compound & symmetry & case & method & remark & result & observed \\
\hline
ScZn8Si7Sb16 & I-4 & (105) surface & DFT (r2SCAN) & - & surface energy 0.59 J/m² & - \\
SrCoRuO$_5$ & C2/c, no. 15 & - & r²SCAN+U & - & calculated band gap 0.35 eV & - \\
YAgTe2 & P-421m & - & HSE06 with spin-orbit coupling & - & excess of the least direct gap over the band gap by HSE06 with spin-orbit coupling 0.03 eV; narrowing of HSE06's band gap by spin-orbit coupling 0.05 eV & - \\
BaCu$_2$O$_2$ & I4$_1$/amd, no. 141 & gap: HSE06, wavelength: 589, thickness: 500 & an independent-particle absorption spectrum (r²SCAN, shifted to HSE06's gap) & - & calculated height of the onset of absorption above the band gap 0.17 eV; refractive index at 589 nm 2.37; birefringence at 589 nm 0.048 & - \\
grattarolaite (Fe$_3$O$_3$(PO$_4$)) & R3m, no. 160 & - & hybrid DFT (HSE06) & - & calculated least direct gap 3.85 eV; density 4.05 g/cm³; energy above competing phases 4 meV/atom & density 4.06 g/cm³ (single crystal, 298 K, X-ray diffraction) \\
ScPtAl5 & P4/mmm & (112) surface & DFT (r2SCAN) & - & surface energy 1.25 J/m² & - \\
BaMn$_3$O$_6$ & C2, no. 5 & - & DFT (r2SCAN) & - & largest atomic moment 3.20 μB; magnetisation 0.10 T; lead of parallel spins over the best other order -26 meV per magnetic atom & - \\
Ba$_3$ZnNb$_2$O$_9$ & P$\bar{3}$m1, no. 164 & - & PBE0 & - & calculated least direct gap 5.41 eV; density 6.54 g/cm³; energy above competing phases -18 meV/atom & density 6.511 g/cm³ (1:2 ordered hexagonal perovskite, theoretical density from lattice parameters) \\
(10$\bar{1}$)-oriented Li$_3$AgZn surface & P2$_1$/m, no. 11 & - & DFT (r2SCAN) & - & adsorption energy of whole NH3 in r2SCAN -0.67 eV & - \\
NaGaO$_2$ & Pna2$_1$, no. 33 & - & DFT (r2SCAN) & - & density 3.95 g/cm³; cohesive energy 4.46 eV/atom & density 3.91 g/cm³ (β-NaFeO2 type) \\
NiAs-type CuSn & - & - & DFT (r2SCAN) & - & density 8.14 g/cm³; energy above competing phases 11 meV/atom; cohesive energy 3.57 eV/atom; states at Fermi level 0.31 per eV per atom & - \\
Ge$_3$Te$_4$ & R$\bar{3}$m, no. 166 & - & r²SCAN+D4 & - & energy of formation -0.02 eV per atom & - \\
Fe3GaSn2 & P6/mmm & - & DFT (r2SCAN) & - & surface energy of the lowest termination of the easiest face 0.38 J/m²; work function of the lowest termination of the easiest face 4.40 eV & - \\
Pb4Bi2S7 & Cmcm & - & r²SCAN+rVV10 & - & density 7.22 g/cm³; energy above competing phases 11 meV/atom; cohesive energy 3.58 eV/atom & - \\
takedaite (Ca$_3$(BO$_3$)$_2$) & - & - & DFT (r2SCAN) & - & calculated gap's slope with the logarithm of the volume -6.24 eV; gap's slope with pressure 72.2 meV per GPa; calculated least direct gap's slope with the logarithm of the volume -6.61 eV & - \\
Cd4ZnO5 & R3m & interstitial Fe & DFT (r2SCAN) & may include the filling of a band, with the framework broken & binding energy of one added Fe atom 0.20 eV & - \\
Dy3Sb2Te & Immm & (105) surface & r²SCAN+rVV10 & - & work function 3.44 eV & - \\
YBiOSe$_2$ & P4/nmm, no. 129 & - & r²SCAN+D4 & - & volume 23.4 Å³ per atom & - \\
(210)-oriented ZrMoSi surface & Pnma, no. 62 & - & DFT (r2SCAN) & on (210), with the saddle 0.43 eV below the gas & barrier to splitting gaseous NH3 in r2SCAN 0.00 eV & - \\
InV2O5 & Cmcm & - & r²SCAN+U & - & shear modulus 65 GPa; Young's modulus 174 GPa & - \\
HgZn$_{11}$Mo$_{12}$O$_{48}$ & C2, no. 5 & - & r²SCANh & - & calculated band gap 3.20 eV & - \\
Ni$_8$Co$_3$Sn(PO$_4$)$_8$ & P1, no. 1 & - & r²SCAN+U & - & shear modulus 45 GPa; Young's modulus 118 GPa & - \\
Al4GeO8 & C2/m & - & DFT (r2SCAN) & - & elongation of the equilibrium shape 1.1; flatness of the equilibrium shape 1.339; share of the equilibrium shape on its main form of face 36 %; mean surface energy of the equilibrium shape 1.44 J/m²; formation energy of a 5 nm particle -2.835 eV per atom; sphericity of the equilibrium shape 0.88 & - \\
(100)-oriented Ag$_2$MgGaF$_7$ surface & Imma, no. 74 & - & DFT (r2SCAN) & - & surface energy 0.80 J/m² & - \\